Calculated properties

Calculations on InVF6 (Fm-3m, no. 225) with r2SCAN+U (remark: has imaginary modes; without LO-TO splitting) yield a maximum zone-center phonon frequency (no LO-TO splitting) of 666 cm^-1.

With DFT-r2SCAN, we obtain for LiPrO2 (P21/c, no. 14) (remark: without LO-TO splitting) a maximum zone-center phonon frequency (no LO-TO splitting) of 580 cm^-1.

Calculations on Cs2SrV4O12 (P4/mmm, no. 123) with DFT-r2SCAN (remark: without LO-TO splitting) yield a maximum zone-center phonon frequency (no LO-TO splitting) of 1003 cm^-1.

With DFT-r2SCAN, we obtain for MgPtTaO6 (P42nm, no. 102) (remark: without LO-TO splitting) a maximum zone-center phonon frequency (no LO-TO splitting) of 817 cm^-1.

Calculations on Ba2Fe2OS2F2 (I4/mmm, no. 139) with DFT-r2SCAN (remark: without LO-TO splitting) yield a maximum zone-center phonon frequency (no LO-TO splitting) of 402 cm^-1.

With DFT-r2SCAN, we obtain for Sr2GaTaO6 (I4/m) (remark: without LO-TO splitting) a maximum zone-center phonon frequency (no LO-TO splitting) of 854 cm^-1.

Calculations on Sr3MgIr2O9 (P-3m1, no. 164) with DFT-r2SCAN (remark: has imaginary modes; without LO-TO splitting) yield a maximum zone-center phonon frequency (no LO-TO splitting) of 803 cm^-1.

Calculations on Ba2GeAs2 (P21/c) with r2SCAN+rVV10 (remark: without LO-TO splitting) yield a maximum zone-center phonon frequency (no LO-TO splitting) of 273 cm^-1.